DFT results

At the OFR2 level, Te_Se in AlC2Hf4Se (space group P-6m2) (1 out of 4) shows a mean density of states in a window of roughly ±0.4 eV centred on E_F of 0.247 states/eV per atom.
At the DFT-HSE06 level, neutral W_Nb (site 2 of 2) in C5Nb2WZr2 (space group Cm) (30-atom simulation cell) shows a mean density of states in a window of roughly ±0.4 eV centred on E_F of 0.240 states/eV per atom.
At the HSEsol level, Ge_Ga in Ga2NbPt9 (space group P4/mmm) (1 out of 4) shows a mean density of states in a window of roughly ±0.4 eV centred on E_F of 0.278 states/eV per atom.
According to DFT-r2SCAN, Ca_La in FeIrLaSi2 (space group I-4m2) (1 out of 5) has a mean density of states in a window of roughly ±0.4 eV centred on E_F of 0.496 states/eV per atom.